DFT results

Q: What does r2SCAN+rVV10 give for MgHfPt₂Sb₂ (Pmn2₁)?
A: The volume is 19.9 Å³ per atom.

Q: What does HSE give for dolomite-type BaSn(BO₃)₂?
A: The volume is 12.9 Å³ per atom.

Task: estimate the r²SCAN result for BaSiBi2 (P21).
Answer: density 7.04 g/cm³, energy above competing phases 64 meV/atom, cohesive energy 3.35 eV/atom and states at Fermi level 0.14 per eV per atom

Task: estimate the r²SCAN result for the (101) facet of Co₄Pt (I4/m).
Answer: surface energy 2.25 J/m²